First-principles data

A (010)-oriented surface of monoclinic SnCu2Pd2 (space group C2/m) (8.0 Å thick film) was studied in optB88-vdW, where its mean density of states in a window of roughly ±0.2 eV centred on EF equals 0.451 states/eV per atom.
Bi substituting for Si in PtAl4Si (space group P4/mmm) (1 in 4) was studied in LAK, where its mean density of states in a window of roughly ±0.4 eV centred on EF equals 0.259 states/eV per atom.
Within HSE06, a (100)-oriented surface of orthorhombic PtRh2 (space group Pnma) (8.1 Å thick film) (remark: doubtful: it includes the strain energy of another functional's geometry) is found to have a surface energy per unit area of 2.37 J/m^2.
Within r²SCAN+rVV10, monoclinic NiMg2Br6 (space group C2/m) (remark: doubtful) is found to have a directionally averaged hole effective mass (harmonic mean) of 1.051 mₑ.
Within r²SCAN, a neutral Pd vacancy (V_Pd) (next to 2 Al, 2 Hf and 8 Pd) in orthorhombic Al2Pd8Hf (space group Immm) (supercell of 33 atoms) is found to have a mean radial shift ⟨Δr⟩ of the defect's first neighbours (negative if inward) of -0.041 Å and a maximum displacement of a host atom from its unrelaxed position of 0.070 Å.
Within HISS, tetragonal ZrMg3 (space group P4/mmm) is found to have a mean density of states in a window of roughly ±0.4 eV centred on EF of 0.462 states/eV per atom.
trigonal Cs3ClBr2 (space group P-3m1) was studied in PBEsol (remark: without LO-TO splitting), where its top zone-centre optical mode equals 122 1/cm.
Neutral B at an interstitial site (B_i) in cubic AlNi7 (space group Fm-3m) (aluminum-rich, 32 atoms/cell) was studied in r²SCAN (remark: doubtful: the cell's symmetry or starting geometry may have kept it from a lower structure), where its formation energy E_f equals 0.62 eV.
A Cl-for-F substitution (Cl_F) (2-fold site) in tetragonal TiRb2F5 (space group P4/mmm) (site fraction 1/20) was studied in r²SCAN, where its substitution energy E_sub equals 2.93 eV.
Within HSE06, a Pt-for-Nb substitution (Pt_Nb) (12-fold site) in tetragonal Nb5Se4 (space group I4/m) (with 20% platinum) is found to have a mean density of states in a window of roughly ±0.4 eV centred on EF of 0.405 states/eV per atom.
Hf3CoGa3 (space group C2/m) was studied in r²SCAN+rVV10, where its cell volume per atom equals 17.0 A^3/atom.
Within PBEsol, MgTiNi4 (space group F-43m) is found to have a mean density of states in a window of roughly ±0.4 eV centred on EF of 0.836 states/eV per atom.
A sheet of Pt2S3Se (space group P21/m) (1 layer) was studied in HSE06+D3, where its CBM depth below vacuum equals 4.28 eV.
Within HISS, monoclinic Cd3Ag2Au4 (space group C2/m) is found to have a cell volume per atom of 18.3 A^3/atom.
A Ga-for-Al substitution (Ga_Al) (6-fold site) in monoclinic Al7Ag2Y3 (space group C2/m) (site fraction 1/21) was studied in r²SCAN+SOC (remark: doubtful: it includes the strain energy of another functional's geometry), where its substitution energy E_sub equals -0.05 eV.
A (11-20)-oriented surface of rhombohedral Zn5Se3Te2 (space group R3m) (8.2 Å thick film) was studied in HSE06, where its ionization potential equals 6.00 eV.
monoclinic Cu4Mg2SiGeS6Se2 (space group Cm) was studied in HSE06, where its average bond length from Si to its 4 closest atoms equals 2.178 Å and its average bond length from Ge to its 4 closest atoms equals 2.263 Å.
A (100)-oriented surface of orthorhombic AlIn4PSb4 (space group Imm2) (6.7 Å thick film) was studied in r²SCAN, where its ionization potential equals 5.01 eV.
A (100) slab of Ni4Pd (around 7 Å thick, {211} surface in the parent cubic setting, substitutional Co on the outermost Ni sites) was studied in PBEsol+SOC, where its net spin moment equals 0.82 Bohr magnetons per atom.
A (110)-oriented surface of tetragonal Fe2MoV (space group P4/mmm) (3.9 Å thick film) was studied in PBEsol (remark: doubtful), where its electron work function equals 4.23 eV.
A neutral Co antisite on the Zr site (Co_Zr) in cubic Co2ZrMg (space group Fm-3m) (supercell of 32 atoms) was studied in MS1 (remark: doubtful), where its mean density of states in a window of roughly ±0.4 eV centred on EF equals 0.518 states/eV per atom, its spin polarisation near the Fermi level equals -3.78 %, its total magnetic moment per cell equals 2.64 μB and its largest local magnetic moment (spin contribution) equals 1.949 μB.
A nanosheet of Sc2O2ClBr was studied in HSE06 (remark: doubtful), where its ionization potential equals 8.21 eV.
Within HSE06, trigonal Sn4Pb2Se5Te (space group P3m1) is found to have a calculated largest gap near EF of 0.401 eV and a calculated E_LUMO − E_HOMO of 0.401 eV.
Within PBEsol, a neutral Mo antisite on the Ni site (Mo_Ni) in rhombohedral MoNiF6 (space group R-3) (supercell of 32 atoms) is found to have a total magnetic moment per cell of 0.000 μB.